Simulation summary

At the LAK on r2SCAN geometries level, an O atom (bonded to 2 In and 2 Ga; 2.79 Å from the defect) at an O vacancy (charge +2; the missing O was bonded to 1 In, 1 Ga and 1 Zn; nearest metals Ga at 2.3 Å, In at 2.5 Å, Zn at 2.7 Å, Ga at 2.7 Å and Ga at 3.2 Å) in InGaZnO4 with an amorphous structure (remark: such values missed their lab check; a learned potential made the glass) shows a ¹⁷O QCC (C_Q) of -3.31 MHz.